Relaxed structures from a DFT study of N on Si's site near the interface of SiO2 on the polar faces of 4H-SiC

They can include metastable forms and reference structures, such as a clean host or a free molecule. Learned potentials proposed many of the starting structures, and made any amorphous part.

A periodic cell (C182H16NO126Si239, charge -1), relaxed in HSE06:
564
Lattice="10.6704 11.089 0 -11.524 11.089 0 -0.8096 0.6209 25.9901" pbc="T T T"
C 4.06 4.668 0.546
C 3.627 15.723 0.496
C 0.523 16.376 0.649
C 2.733 18.72 0.628
C -4.94 6.87 0.716
C 3.195 7.628 0.671
C -2.822 9.057 0.716
C -3.569 12.181 0.739
C -6.597 12.735 0.67
C 4.504 12.718 0.681
C 1.877 2.385 0.785
C -1.094 3.052 0.817
C 0.966 5.311 0.753
C -1.917 6.075 0.819
C 0.184 8.315 0.82
C 8.226 8.788 0.849
C -5.797 9.831 0.791
C 5.299 9.816 0.821
C -8.789 10.563 0.778
C 2.311 10.575 0.782
C 10.389 11.189 0.816
C -0.69 11.263 0.794
C 7.538 12.092 0.756
C 1.442 13.485 0.787
C -1.568 14.266 0.841
C -4.52 15.009 0.829
C 6.603 14.967 0.8
C -0.257 19.441 0.797
C 6.337 6.91 0.861
Si -0.911 17.69 0.959
Si 2.747 5.866 1.207
Si 3.187 13.994 1.243
Si 2.283 16.949 1.161
N -2.698 17.306 1.173
Si -6.232 8.094 1.335
Si 7.038 10.252 1.315
Si -4.068 10.358 1.276
Si -7.901 13.999 1.261
Si 5.3 16.219 1.3
Si 0.598 3.585 1.41
Si -2.368 4.325 1.41
Si -0.233 6.604 1.45
Si -3.246 7.339 1.356
Si 4.919 8.087 1.387
Si 1.904 8.833 1.367
Si -1.118 9.541 1.388
Si 4.03 11.045 1.391
Si -7.075 11.051 1.377
Si -10.081 11.743 1.406
Si 1.024 11.776 1.405
Si 6.17 13.245 1.373
Si -4.937 13.292 1.379
Si 0.157 14.711 1.393
Si -5.777 16.254 1.357
Si 1.443 19.902 1.359
Si -1.573 20.551 1.433
Si 9.194 12.45 1.529
Si -1.917 12.538 1.519
Si -2.879 15.582 1.459
C -3.706 18.372 1.495
C 2.312 16.938 3.112
C -3.712 18.442 3.113
C 2.736 5.853 3.152
C -3.228 7.332 3.239
C -6.229 8.081 3.218
C -4.073 10.328 3.197
C 7.02 10.323 3.22
C -7.916 13.993 3.184
C 3.184 13.997 3.171
C -5.822 16.206 3.239
C 5.29 16.209 3.2
C -0.685 17.661 3.154
C 1.467 19.897 3.238
C 0.608 3.615 3.284
C -2.371 4.366 3.279
C -0.232 6.584 3.302
C 4.855 8.087 3.257
C 1.892 8.818 3.252
C -1.107 9.539 3.269
C -7.075 11.04 3.254
C 4.023 11.045 3.266
C -10.067 11.76 3.281
C 1.031 11.771 3.281
C -4.946 13.247 3.261
C 6.16 13.247 3.256
C 0.177 14.714 3.269
C -2.825 15.448 3.313
C -1.538 20.617 3.292
C -1.938 12.499 3.351
C 9.162 12.483 3.359
Si 2.33 4.133 3.838
Si 4.432 6.353 3.85
Si -4.517 8.584 3.833
Si 6.578 8.581 3.837
Si 4.871 14.486 3.846
Si 1.897 15.229 3.814
Si -1.096 15.982 3.849
Si -4.103 16.716 3.85
Si 3.999 17.438 3.815
Si 1.001 18.149 3.785
Si -1.958 18.861 3.811
Si 0.199 1.899 3.935
Si -0.663 4.854 3.902
Si -3.672 5.606 3.857
Si 1.485 7.084 3.865
Si -1.526 7.82 3.893
Si -7.509 9.306 3.866
Si 3.591 9.319 3.886
Si 0.607 10.042 3.891
Si -2.382 10.77 3.902
Si 8.715 10.75 3.916
Si -5.367 11.526 3.87
Si 5.733 11.527 3.876
Si -8.351 12.271 3.868
Si 2.747 12.282 3.867
Si -0.23 13.009 3.926
Si -3.243 13.739 3.912
Si 7.861 13.729 3.905
Si -6.228 14.482 3.865
Si 0.179 21.11 3.886
C 2.333 4.132 5.747
C -3.666 5.605 5.749
C 4.437 6.352 5.747
C -4.517 8.574 5.735
C 6.581 8.57 5.739
C 4.876 14.477 5.747
C 1.907 15.222 5.729
C -4.098 16.708 5.745
C 4.014 17.44 5.723
C 1.044 18.164 5.715
C -1.965 18.893 5.732
C 0.191 1.903 5.807
C -0.664 4.858 5.78
C 1.482 7.082 5.759
C -1.522 7.817 5.775
C -7.501 9.308 5.761
C 3.595 9.314 5.777
C 0.611 10.039 5.785
C -2.384 10.764 5.784
C 8.711 10.762 5.792
C -5.366 11.511 5.762
C 5.732 11.513 5.766
C -8.35 12.267 5.769
C 2.747 12.271 5.769
C -0.238 12.996 5.801
C -3.243 13.726 5.79
C 7.86 13.729 5.783
C -6.223 14.475 5.761
C -1.093 15.949 5.753
C 0.184 21.122 5.779
Si -0.661 17.673 6.341
Si 0.63 3.634 6.386
Si -2.38 4.369 6.375
Si 2.751 5.851 6.392
Si -0.226 6.587 6.375
Si -3.243 7.337 6.36
Si -6.224 8.072 6.364
Si 4.876 8.075 6.376
Si 1.897 8.807 6.398
Si -1.097 9.541 6.402
Si -4.092 10.284 6.396
Si 7.005 10.282 6.398
Si -7.071 11.027 6.391
Si 4.026 11.036 6.397
Si -10.052 11.757 6.406
Si 1.044 11.769 6.406
Si -1.956 12.494 6.388
Si 9.142 12.489 6.391
Si -4.949 13.231 6.386
Si 6.147 13.234 6.381
Si -7.921 13.985 6.395
Si 3.174 13.993 6.384
Si 0.199 14.733 6.367
Si -2.804 15.465 6.357
Si -5.804 16.211 6.363
Si 5.289 16.209 6.356
Si 2.315 16.945 6.362
Si -3.666 18.427 6.358
Si 1.466 19.88 6.372
Si -1.528 20.612 6.38
C -3.242 7.34 8.237
C -2.801 15.454 8.243
C -5.805 16.207 8.246
C 5.291 16.208 8.241
C -0.649 17.679 8.23
C -3.669 18.429 8.236
C 0.637 3.634 8.264
C -2.374 4.364 8.254
C 2.751 5.847 8.288
C -0.219 6.589 8.251
C -6.217 8.069 8.262
C 4.88 8.071 8.271
C -9.198 8.799 8.27
C 1.9 8.804 8.288
C -1.093 9.542 8.287
C -4.09 10.285 8.289
C 7.005 10.285 8.29
C -7.07 11.025 8.288
C 4.027 11.028 8.293
C -10.052 11.763 8.295
C 1.045 11.766 8.296
C -1.954 12.485 8.261
C 9.142 12.485 8.261
C -4.952 13.219 8.267
C 6.146 13.222 8.263
C -7.919 13.979 8.292
C 3.179 13.982 8.285
C 0.21 14.725 8.251
C 2.323 16.938 8.268
C -1.521 20.624 8.272
Si -1.064 3.11 8.85
Si -1.942 6.121 8.824
Si -1.49 14.202 8.841
Si -4.537 14.952 8.832
Si 6.557 14.953 8.833
Si -2.366 17.21 8.815
Si 1.046 5.351 8.914
Si -4.941 6.837 8.883
Si -7.917 7.57 8.906
Si 3.183 7.572 8.919
Si 0.191 8.307 8.904
Si -2.807 9.052 8.902
Si -5.795 9.788 8.918
Si 5.302 9.79 8.924
Si -8.773 10.523 8.91
Si 2.325 10.53 8.919
Si -0.67 11.273 8.909
Si -3.656 12.012 8.916
Si 7.44 12.012 8.915
Si -6.649 12.744 8.941
Si 4.448 12.748 8.94
Si -9.622 13.493 8.926
Si 1.474 13.499 8.919
Si -7.496 15.702 8.918
Si 3.597 15.706 8.909
Si 0.616 16.444 8.896
Si -5.364 17.926 8.886
Si -0.236 19.391 8.889
Si -3.233 20.139 8.898
Si -1.099 22.355 8.901
C -1.048 3.095 10.71
C -1.939 6.124 10.672
C -1.475 14.184 10.704
C -4.545 14.939 10.683
C 6.552 14.94 10.683
C -2.365 17.212 10.665
C 1.047 5.345 10.822
C -4.935 6.833 10.78
C -7.908 7.57 10.814
C 3.189 7.57 10.824
C 0.19 8.298 10.794
C -2.805 9.048 10.797
C -5.791 9.786 10.823
C 5.305 9.787 10.828
C -8.774 10.525 10.8
C 2.324 10.528 10.808
C -11.77 11.275 10.794
C -0.672 11.277 10.801
C -3.649 12.014 10.827
C 7.447 12.014 10.824
C -9.621 13.501 10.831
C 1.477 13.502 10.827
C -7.49 15.701 10.824
C 3.607 15.702 10.817
C 0.621 16.435 10.81
C -5.362 17.922 10.783
C -0.236 19.386 10.783
C -3.231 20.137 10.792
C -6.649 12.741 10.869
C 4.449 12.743 10.868
Si -2.369 4.357 11.088
Si -2.795 15.446 11.084
Si -1.514 1.426 11.449
Si -5.331 5.096 11.381
Si -0.262 6.563 11.396
Si -3.22 7.302 11.383
Si -9.204 8.8 11.411
Si 1.894 8.802 11.42
Si -1.088 9.546 11.395
Si -4.081 10.282 11.438
Si 7.018 10.281 11.434
Si -10.057 11.765 11.402
Si 1.042 11.769 11.407
Si -4.922 13.256 11.448
Si 6.175 13.256 11.446
Si 0.172 14.714 11.449
Si -5.756 16.184 11.384
Si 2.333 16.936 11.443
Si -0.688 17.652 11.386
Si -3.644 18.39 11.379
Si -1.513 20.632 11.387
Si 0.599 3.623 11.457
Si 2.761 5.845 11.454
Si -6.201 8.062 11.457
Si 4.898 8.063 11.462
Si -7.08 10.999 11.476
Si 4.019 11.002 11.481
Si -1.94 12.518 11.452
Si -7.927 13.993 11.498
Si 3.17 13.994 11.494
C -2.36 4.338 12.812
C -2.787 15.426 12.807
C -5.282 5.08 13.26
C -0.287 6.531 13.295
C -3.199 7.268 13.278
C -9.22 8.795 13.287
C 1.878 8.796 13.295
C -1.083 9.558 13.264
C -4.079 10.279 13.327
C 7.022 10.277 13.321
C -10.051 11.767 13.26
C 1.049 11.767 13.265
C -5.708 16.17 13.264
C 2.357 16.948 13.348
C -0.713 17.619 13.287
C -3.623 18.356 13.274
C -1.507 20.646 13.257
C -1.517 1.451 13.427
C 0.561 3.626 13.411
C 2.782 5.859 13.359
C -6.179 8.054 13.399
C 4.919 8.055 13.404
C -7.08 10.979 13.399
C 4.021 10.981 13.408
C -1.943 12.541 13.432
C -4.905 13.266 13.38
C 6.193 13.267 13.377
C 0.135 14.715 13.405
C -7.944 14.012 13.459
C 3.154 14.011 13.457
Si -0.907 4.792 13.841
Si -3.462 5.435 13.785
Si -1.504 7.812 13.84
Si -1.332 15.882 13.835
Si -3.887 16.525 13.783
Si -1.928 18.901 13.834
Si -2.744 2.88 13.868
Si -6.543 6.297 13.912
Si 4.555 6.297 13.918
Si 1.419 7.071 13.893
Si -10.48 10.045 13.877
Si 0.617 10.046 13.882
Si -2.371 10.772 13.931
Si 8.729 10.772 13.923
Si -3.17 13.971 13.868
Si 0.992 18.159 13.886
Si 0.222 1.872 13.99
Si 2.244 4.196 14.041
Si -4.435 8.524 13.955
Si 6.666 8.524 13.952
Si -7.543 9.212 14.028
Si 3.556 9.214 14.035
Si -5.357 11.517 13.962
Si 5.749 11.517 13.96
Si -8.365 12.237 13.952
Si 2.734 12.237 13.961
Si -0.202 12.962 13.993
Si -6.177 14.504 13.955
Si 4.921 14.503 13.953
Si 1.819 15.286 14.03
C -2.382 4.404 15.128
C -2.806 15.498 15.124
H 1.258 7.14 15.341
H 0.835 18.227 15.334
O -6.297 6.161 15.541
O 4.795 6.16 15.546
O -1.559 7.935 15.47
O -10.423 10.212 15.521
O 0.672 10.21 15.526
O -1.981 19.027 15.464
O -4.107 8.553 15.586
O 6.997 8.553 15.581
O -7.764 8.929 15.647
O -2.365 10.5 15.561
O 8.738 10.505 15.554
O -5.462 11.522 15.579
O 5.68 11.526 15.578
O -8.571 12.12 15.581
O 2.527 12.115 15.592
O -6.013 14.717 15.585
O 5.091 14.716 15.583
O 1.573 15.574 15.645
O 0.424 1.653 15.651
O 1.994 4.48 15.66
O 3.333 8.936 15.655
O 0.005 12.741 15.654
Si -2.612 8.989 16.124
Si -3.032 20.083 16.116
H -2.4 4.441 16.214
Si -9.992 11.632 16.209
Si 1.106 11.625 16.221
H -2.822 15.538 16.209
Si -6.336 16.002 16.513
Si 4.767 16.003 16.508
H -0.695 1.746 17.125
Si 2.404 5.132 17.094
O 2.444 6.746 17.084
Si -8.012 8.238 17.108
Si 3.085 8.238 17.113
Si -5.311 11.825 17.143
Si 5.835 11.796 17.145
H -1.125 12.831 17.075
Si 1.98 16.219 17.081
O 2.015 17.834 17.087
O -4.078 12.844 17.331
O 7.055 12.824 17.366
O -7.64 15.661 17.402
O 3.461 15.663 17.392
O -4.819 5.269 17.647
O -5.245 16.363 17.642
O -2.346 8.913 17.69
O -6.644 12.546 17.733
O 4.495 12.485 17.744
O -2.764 20.018 17.682
O -6.558 8.174 17.798
O 4.541 8.168 17.799
O 6.109 10.357 17.843
O -9.856 11.496 17.807
O 1.23 11.471 17.82
O -5.04 10.396 17.866
O -1.51 12.6 17.93
O -1.055 1.527 17.993
O -9.001 9.099 18.055
O 2.094 9.084 18.072
O 1.517 4.592 18.334
O 1.092 15.643 18.302
Si -2.909 13.229 18.375
Si 8.199 13.208 18.439
O -2.795 14.852 18.461
O -2.382 3.743 18.557
Si 5.599 9.039 18.637
Si -5.521 9.059 18.65
O -2.156 6.452 18.742
O -2.549 17.551 18.689
Si -2.702 7.968 18.948
Si -9.605 10.323 18.924
Si 1.501 10.31 18.949
Si -3.114 19.054 18.925
O -4.726 19.125 19.039
O -4.312 8.071 19.062
Si -6.968 13.305 19.131
Si 4.15 13.259 19.125
Si -5.227 5.012 19.236
O 2.581 13.62 19.188
Si -5.619 16.116 19.24
O -8.526 13.7 19.28
O 5.058 14.544 19.379
O -6.031 14.567 19.396
Si -2.412 5.046 19.521
Si -2.795 16.135 19.451
Si 1.498 14.732 19.595
O -0.352 21.114 19.623
Si 1.895 3.718 19.661
O 0.098 10.015 19.683
H -6.656 17.017 19.73
H 4.39 16.993 19.706
O 7.776 12.499 19.833
O -3.325 12.561 19.788
O -6.237 9.549 19.997
O 4.899 9.548 19.983
O -3.897 5.203 20.141
O 0.143 14.036 20.139
O -4.265 16.286 20.11
O 0.539 3.018 20.198
O 2.548 10.639 20.163
O -8.578 10.665 20.151
O -2.45 19.665 20.248
O -2.019 8.579 20.262
O -6.551 12.249 20.269
O 4.554 12.239 20.302
O -1.684 15.891 20.584
O -1.333 4.823 20.695
Si 4.097 10.747 20.685
Si -7.031 10.77 20.67
Si -0.986 9.676 20.832
O 2.119 15.637 20.809
Si -1.388 20.742 20.805
O 2.453 4.659 20.885
Si -0.877 14.655 21.249
Si -0.499 3.58 21.321
O -1.849 10.958 21.312
Si 8.288 12.197 21.334
Si -2.824 12.255 21.287
O 9.297 10.924 21.355
O 0.895 17.771 21.643
O -1.918 13.529 21.735
O -1.512 2.415 21.763
O 1.069 6.691 21.771
O -0.553 20.03 21.994
O -0.221 9.006 22.096
Si 1.362 16.278 22.096
Si 1.678 5.245 22.192
O 4.57 10.637 22.23
O -6.563 10.706 22.218
O -4.157 12.05 22.209
O 6.977 11.949 22.28
O 0.09 15.283 22.401
O 0.441 4.209 22.503
Si -0.051 18.644 22.635
Si 0.237 7.632 22.792
O -1.282 17.643 22.954
Si 5.68 11.42 23.139
Si -5.464 11.562 23.068
O -1.084 6.792 23.252
O 2.218 16.48 23.447
O 2.561 5.518 23.519
O -6.302 12.692 23.833
O 4.838 12.531 23.933
O 0.82 18.93 23.974
O -2.241 4.447 24.137
O 1.225 7.911 24.051
O -2.688 15.708 24.19
O -5.99 6.015 24.329
O -7.127 8.225 24.293
O -4.399 8.285 24.317
O -8.755 10.106 24.34
O 6.204 10.481 24.337
O -4.932 10.687 24.302
O -7.436 14.801 24.266
O 3.844 14.76 24.28
O -1.355 2.007 24.362
O 4.032 8.216 24.427
O 2.377 10.122 24.372
O -2.392 10.471 24.371
O -11.116 11.261 24.371
O -0.003 11.338 24.366
O -8.892 12.659 24.389
O 2.238 12.682 24.388
O -1.769 13.238 24.384
Si -1.656 17.002 24.388
O -6.441 17.082 24.418
O -4.721 19.175 24.357
Si -1.49 5.868 24.508
O -2.817 21.42 24.483
Si 3.315 16.226 24.611
Si -7.848 16.279 24.659
Si -5.758 7.537 24.843
Si -8.641 8.556 24.769
Si 2.495 8.573 24.819
Si -7.449 13.3 24.775
Si 3.703 13.262 24.794
Si -3.773 9.724 24.855
Si -9.612 11.319 24.93
Si 1.504 11.348 24.93
Si -1.471 11.73 24.924
Si 5.414 7.487 24.958
Si 7.362 9.517 24.952
Si 9.617 11.611 24.959
Si -2.302 3.109 25.088
Si -2.74 14.344 25.102
O -0.324 16.512 25.247
O -2.117 18.249 25.248
O -0.085 5.668 25.332
O -2.541 6.75 25.376
O 7.02 13.213 25.375
O -4.083 13.317 25.361
H 0.987 3.014 25.681
H -0.644 8.894 25.715
H 4.473 10.432 25.72
H -6.642 10.465 25.689
H 0.549 14.117 25.684
H -5.287 15.636 25.728
H 5.83 15.573 25.696
H -1.063 20.195 25.702
